Calculated properties

| Formula | Case | Method | Remark | ¹⁷O quadrupole coupling C_Q (eQV_zz/h) [MHz] |
|---|---|---|---|---|
| a-InGaZnO4 (cooling rate 270 K/ps) | O atom (bonded to 2 Ga and 2 Zn; 3.77 Å from the defect) at an O vacancy holding one H (charge -1; as H on metal; the missing O was bonded to 2 In, 1 Ga and 1 Zn; nearest metals Zn at 1.8 Å, In at 1.8 Å, Ga at 1.9 Å, In at 2.7 Å and Ga at 3.3 Å) | LAK on r2SCAN geometries | such values missed their lab check; a learned potential made the glass; it may ionize in a larger cell; metals trap two of the electrons, and in HSE06 such forms are almost never as stable as charge +1; includes a lasting rearrangement of the glass | -2.55 |